DFT results

[PBEsol] LiCd₅O₃F₅ in R3m, no. 160: calculated band gap = 0.79 eV
[PW91] ordered In₂S₂.₅Se₀.₅ in C2, no. 5: effective mass of electrons = 0.07 m₀
[PBEsol] MoCo₂ in Fd3̄m, no. 227, biaxially strained by +2.4% in the (001) plane, cell otherwise fixed: near-Fermi-level density of states (DOS, window half-width ≈ 0.2 eV) = 1.597 states/eV per atom, DOS spin polarization near EF = -34.15 %, maximum local spin moment = 0.842 Bohr magnetons, average of the two in-plane principal stresses (tension taken as positive) = 12.75 GPa
[LDA] Cs2SnPbCl6 in P4/mmm: directional harmonic mean hole mass ⟨1/mh*⟩⁻¹ = 0.066 m₀, isotropic shear modulus μ (Hill approximation) = 11.54 GPa, aggregate Young's modulus Y (VRH) = 30.67 GPa, C11 = 71.43 GPa, C12 = 9.32 GPa